DFT results

tetragonal TaWMo (space group I4mm) by SevenNet-0 (machine-learned potential) → cell volume per atom 17 Å3/atom
hexagonal DyLaRu6BC3 (space group P-6m2) by r2SCAN+D3(BJ)-ATM (remark: doubtful: the cell isn't fully relaxed) → cell volume per atom 13 Å3/atom